DFT results

At the PBEsol level, a silicon dopant on an indium site (Si_In) in trigonal AgInS₂ in P3m1 (1 of 9 replaced) shows an a-axis lattice constant of 4.074 Å, a lattice parameter c of 6.622 Å, an average nearest-neighbor distance at the 4-coordinate dopant site of 2.196 Å and a relative variation of the volume per atom of -1.326 %.
According to PBEsol, orthorhombic ordered Ga₀.₅Al₀.₅ in Cmmm has an a-axis lattice constant of 8.104 Å, a lattice parameter b of 11.51 Å, a lattice parameter c of 2.906 Å, a density of 4.738 g cm⁻³, a ⟨dNN⟩ of 2.857 Å and a shortest interatomic distance d_min of 2.839 Å.
According to r²SCAN, a silicon dopant on a phosphorus site (Si_P) in orthorhombic AlB₃P₂Sb₂ in Cmm2 (1 of 8 replaced) has an a-axis lattice constant of 7.077 Å, a lattice parameter b of 7.359 Å, a lattice parameter c of 5.245 Å, an average nearest-neighbor distance at the 4-coordinate dopant site of 2.170 Å and a relative variation of the volume per atom of 0.189 %.
According to PBE, MoGeSi in Cmcm has an a-axis lattice constant of 4.640 Å, a lattice parameter b of 8.074 Å and a lattice parameter c of 4.634 Å.
According to r²SCAN, monoclinic ordered In₀.₃₇₅Al₀.₆₂₅N in Pm has an a-axis lattice constant of 5.685 Å, a lattice parameter b of 3.251 Å and a lattice parameter c of 10.57 Å.
At the PBEsol level, a vanadium dopant on a titanium site in tetragonal ordered Hf₀.₅Ti₀.₅C in P4/mmm (1 of 8 replaced) shows an a-axis lattice constant of 3.158 Å, a lattice parameter c of 4.444 Å, an average nearest-neighbor distance at the 6-coordinate dopant site of 2.196 Å and a relative variation of the volume per atom of -0.687 %.
At the PBEsol level, ScHfSi in P63/mmc shows an a-axis lattice constant of 4.662 Å and a lattice parameter c of 5.738 Å.
At the PBEsol level, S substituting for N (next to 3 Cr and 3 W) in W2MoCrN4 in P-3m1 (1 in 16) (remark: doubtful) shows an a-axis lattice constant of 2.848 Å, a lattice parameter c of 11.13 Å, an average nearest-neighbor distance at the 6-coordinate dopant site of 2.270 Å and a relative variation of the volume per atom of 2.694 %.
According to PBEsol, rhombohedral TiNbCN in R3m has an a-axis lattice constant of 3.060 Å and a lattice parameter c of 15.11 Å.
According to PBEsol, orthorhombic TaMo₂ in Fmmm has an a-axis lattice constant of 3.172 Å, a lattice parameter b of 4.543 Å, a lattice parameter c of 13.34 Å, a density of 12.88 g cm⁻³, a ⟨dNN⟩ of 2.702 Å and a shortest interatomic distance d_min of 2.673 Å.
At the r²SCAN level, a germanium dopant on a tin site (Ge_Sn) in cubic Cu₃Sn₄O₁₂ in Im-3 (25% Ge substitution) shows an a-axis lattice constant of 7.489 Å, an average nearest-neighbor distance at the 6-coordinate dopant site of 1.922 Å and a relative variation of the volume per atom of -4.355 %.
According to r²SCAN, a substitutional cadmium impurity (Cd_In) in body-centered tetragonal In (1 of 27 replaced) has an a-axis lattice constant of 3.414 Å, a lattice parameter c of 4.470 Å, an average nearest-neighbor distance at the 12-coordinate dopant site of 3.305 Å and a relative variation of the volume per atom of -0.550 %.
At the PBEsol level, a nanosheet of SnSTe shows an a-axis lattice constant of 3.813 Å, a ⟨dNN⟩ of 2.713 Å, a distance between the outermost atomic planes of 3.309 Å and a mean separation ⟨d⟩ between tellurium and its 3 closest neighbors of 2.903 Å.
At the PBE level, Nb shows an a-axis lattice constant of 3.307 Å, a density of 8.534 g cm⁻³, a ⟨dNN⟩ of 2.864 Å and a mean separation ⟨d⟩ between niobium and its 8 closest neighbors of 2.864 Å. As measured, Nb (Im-3m) has a = 3.294 Å and a density of 8.57 g/cm³ (at STP).
According to PBEsol, orthorhombic LiTaO₃ in Cmcm has an a-axis lattice constant of 6.589 Å, a lattice parameter b of 7.528 Å, a lattice parameter c of 5.635 Å, a density of 5.606 g cm⁻³, a ⟨dNN⟩ of 1.903 Å and a shortest interatomic distance d_min of 1.795 Å. As measured, LiTaO3 (R3c) has a density of 7.45 g/cm³ (single crystal, trigonal 3m).
According to PBE, Co2HfSi2 in I4/mmm has an a-axis lattice constant of 3.727 Å, a lattice parameter c of 9.607 Å, a density of 8.772 g cm⁻³, a ⟨dNN⟩ of 2.366 Å and a shortest interatomic distance d_min of 2.237 Å.